* C12H10Cl2N2 [P21/c]: r²SCAN+rVV10 number of electrons in occupied 3p states per Cl atom 5.1, barycentre of the filled part of the Cl 3p band referenced to the valence band edge Ev -2.50 eV